Calculated properties

O vacancy near the amorphous Al$_2$O$_3$/amorphous In$_3$GaZn$_2$O$_8$ interface, at a depth of 6.7 Å in amorphous In$_3$GaZn$_2$O$_8$ from interface 2 | DFT (r2SCAN) (remark: one site in one model; one charge is only metastable; the glass itself may hold the carrier; the defect moves or rebonds away from this site; a lower structure may be missing; the same calculation in HSE06 missed its lab check) | transition level above valence band of amorphous In3GaZn2O8 (+2/0): 1.94 eV
a regular O atom (as a self-trapping site) near the interface of amorphous HfO2 on amorphous In3GaZn2O8, 6.2 Å into the amorphous HfO2 from interface 2, at a site bonded to 2 Hf | HISS (remark: one site in one model; the same calculation in HSE06 missed its lab check) | transition level above valence band of amorphous In3GaZn2O8 (+2/0): 1.49 eV